Computed values

When cubic SrTiO3 (Pm-3m) with Ta on 3.7% of the Ti sites (6.2×10²⁰ cm⁻³) (periodic array of neutral dopants, at the undoped r2SCAN lattice, no spin-orbit coupling) is calculated with TASK on r²SCAN geometries (remark: not checked against measurements; forms that distort the whole host were lower), the number of delocalised electrons contributed per dopant is 1.
We ran r²SCAN on an O atom (bonded to 4 In; 2.96 Å from the defect) at an O vacancy (charge 0; the missing O was bonded to 3 In and 1 Zn; nearest metals In at 2.0 Å, In at 2.2 Å, In at 2.5 Å, Zn at 3.3 Å and In at 3.5 Å) in amorphous In-Zn-O with In:Zn = 5:1 (remark: not checked against measurements; a learned potential made the glass; it may ionize in a larger cell; with the core hole its sign may differ) and found that its O 1s XPS binding energy shift (initial-state approximation) referenced to the mean of all O sites in the defect-free film is -0.08 eV and its ΔEB(O 1s, initial state) with respect to the same site in the defect-free cell is 0.12 eV.
When a Cl atom (bonded to W, and to Ni of the surface; one of 2 alike) of intact adsorbed WCl5 on bare, unpassivated NiSi(010) (space group No. 62, Pnma setting, b shortest) (adsorbate coverage of 0.89 per nm²) is calculated with r²SCAN+rVV10 (remark: the thin slab distorts; the surface is metastable, as it has a lower form; at best metastable, as a reacted form is lower), the internuclear distance of the chlorine-tungsten bond is 2.61 Å, the Cl(adsorbate)-Ni(surface) bond distance is 2.37 Å and the height above the topmost non-hydrogen atom of the adsorbate-free surface is 2.0 Å.
We ran r²SCAN+rVV10 on the reaction Ga(C2H5)3(g) → Ga(C2H5)2* + C2H5* (dissociative adsorption; Ga(C2H5)2 goes to the P atom and C2H5 to the In atom) at two bonded surface atoms (bare In and bare P) on (2×2) reconstruction of clean InP(111)A (1.80 nm² surface cell) and found that its R(Ga-P) in the transition-state geometry, new bond is 2.42 Å, its R(C-In) in the transition-state geometry, new bond is 2.36 Å, its TS bond length of the Ga–C bond that is cleaved is 2.46 Å and its lower bound on ν_imag at the transition state is 55 cm-1.